| formula | symmetry | method | density of states within about 0.2 eV of the Fermi level [states/eV per atom] | mean Fermi velocity [10⁵ m/s] |
|---|---|---|---|---|
| Li2ScTa | Pmm2 | DFT-LDA | 0.774 | 3.128 |